Simulation summary

a-InZnO (In:Zn = 1:2), O atom (bonded to 2 In and 2 Zn; 3.46 Å from the defect) at interstitial H (charge -1; as a hydroxyl; nearest metals In at 2.4 Å, Zn at 2.5 Å, Zn at 2.5 Å, In at 2.6 Å and Zn at 3.4 Å) by r2SCAN meta-GGA (remark: such values missed their lab check; a learned potential made the glass; it may ionize in a larger cell; metals trap two of the electrons, and in HSE06 such forms are almost never as stable as charge +1) -> quadrupole coupling C_Q of ¹⁷O 1.27 MHz, field-gradient asymmetry η 0.74
a-InGaO (In:Ga = 2:1), O atom (bonded to 2 In and 1 Ga at 1.83 to 2.18 Å), defect-free, melt-quenched sample 6 by r2SCAN meta-GGA (remark: such values missed their lab check; a learned potential made the glass) -> quadrupole coupling C_Q of ¹⁷O 5.29 MHz, field-gradient asymmetry η 0.36
amorphous In-Ga-Zn oxide (In:Ga:Zn = 3:1:1), O atom (bonded to 2 In and 2 Ga at 1.84 to 2.64 Å), defect-free, quenched sample 8 by HSE06 on r2SCAN geometries (remark: such values missed their lab check; a learned potential made the glass) -> quadrupole coupling C_Q of ¹⁷O 4.88 MHz
a-GaZnO (Ga:Zn = 2:1), O atom (neighbours Ga at 1.86 Å (which has 4 O), Ga at 1.87 Å (4 O), Ga at 1.92 Å (4 O); 3.98 Å from the defect) at an O vacancy holding one H (charge +1; as H on metal; the missing O was bonded to 2 Ga and 1 Zn; nearest metals Ga at 1.7 Å, Zn at 2.0 Å, Ga at 2.5 Å, Zn at 2.9 Å and Ga at 3.1 Å) by r2SCAN meta-GGA (remark: such values missed their lab check; a learned potential made the glass; includes a lasting rearrangement of the glass) -> quadrupole coupling C_Q of ¹⁷O 5.55 MHz, field-gradient asymmetry η 0.36
amorphous indium gallium zinc oxide with an atomic ratio of In:Ga:Zn = 2:1:3, O atom (bonded to 1 In and 3 Zn; 2.79 Å from the defect) at interstitial H (charge -1; as H on metal; nearest metals Zn at 1.7 Å, Zn at 1.9 Å, Zn at 2.5 Å, Zn at 2.8 Å and Zn at 3.1 Å) by HSE06 on r2SCAN geometries (remark: such values missed their lab check; a learned potential made the glass; usually not the lowest form at this charge; includes a lasting rearrangement of the glass) -> quadrupole coupling C_Q of ¹⁷O 3.23 MHz
amorphous In-Zn oxide (In:Zn = 5:1), O atom (bonded to 3 In and 1 Zn; 3.39 Å from the defect) at an O vacancy (charge +2; the missing O was bonded to 3 In; nearest metals In at 2.5 Å, In at 2.6 Å, In at 2.6 Å, In at 3.4 Å and In at 3.4 Å) by HSE06 on r2SCAN geometries (remark: such values missed their lab check; a learned potential made the glass) -> quadrupole coupling C_Q of ¹⁷O 2.63 MHz
a-GaZnO (Ga:Zn = 1:1), O atom (bonded to 3 Ga; 2.57 Å from the defect) at interstitial H (charge -1; as H on metal; nearest metals Ga at 1.5 Å, Zn at 2.1 Å, Ga at 2.7 Å, Zn at 2.9 Å and Ga at 3.1 Å) by r2SCAN meta-GGA (remark: such values missed their lab check; a learned potential made the glass; usually not the lowest form at this charge) -> quadrupole coupling C_Q of ¹⁷O 5.46 MHz, field-gradient asymmetry η 0.47
a-InZnO (In:Zn = 1:1), O atom (bonded to 2 In and 2 Zn at 1.98 to 2.24 Å), defect-free, melt-quenched sample 5 by HSE06 on r2SCAN geometries (remark: such values missed their lab check; a learned potential made the glass) -> quadrupole coupling C_Q of ¹⁷O -4.43 MHz
amorphous indium gallium zinc oxide with an atomic ratio of In:Ga:Zn = 2:3:1, O atom (bonded to 2 In and 1 Ga; 3.78 Å from the defect) at interstitial H (charge +1; as a hydroxyl; nearest metals Ga at 2.4 Å, Ga at 2.5 Å, In at 2.7 Å, Ga at 2.9 Å and Ga at 3.0 Å) by HSE06 on r2SCAN geometries (remark: such values missed their lab check; a learned potential made the glass) -> quadrupole coupling C_Q of ¹⁷O 6.47 MHz
a-InGaO (In:Ga = 1:1), O atom (bonded to 1 In and 1 Ga; to 1 In and 2 Ga without the defect; 2.92 Å from the defect) at interstitial H (charge -1; as H on metal; nearest metals Ga at 1.5 Å, Ga at 2.6 Å, Ga at 2.9 Å, In at 2.9 Å and Ga at 3.0 Å) by LAK on r2SCAN geometries (remark: such values missed their lab check; a learned potential made the glass; usually not the lowest form at this charge; includes a lasting rearrangement of the glass; the sign means little, as η is near 1) -> quadrupole coupling C_Q of ¹⁷O 4.30 MHz
a-GaZnO (Ga:Zn = 1:2), O atom (bonded to 1 Ga and 3 Zn at 1.93 to 2.04 Å), defect-free, melt-quenched sample 6 by r2SCAN meta-GGA (remark: such values missed their lab check; a learned potential made the glass) -> quadrupole coupling C_Q of ¹⁷O 1.37 MHz, field-gradient asymmetry η 0.73
low-density non-crystalline InGaZnO4 (mass density 5.24 g/cm³), O atom (bonded to 2 In and 1 Zn; 2.86 Å from the defect) at interstitial H (charge +1; as a hydroxyl; nearest metals Zn at 2.5 Å, In at 2.7 Å, Zn at 3.0 Å, Zn at 3.1 Å and Ga at 3.4 Å) by HSE06 on r2SCAN geometries (remark: such values missed their lab check; a learned potential made the glass; includes a lasting rearrangement of the glass) -> quadrupole coupling C_Q of ¹⁷O 4.15 MHz